Calculated properties

Calculations on CdI2-type hafnium diselenide with an optimally tuned hybrid (PBE-based) yield a tuned fraction of short-range exact exchange of 30.7 % and a spread of the WF selected for tuning of 2.60 Å².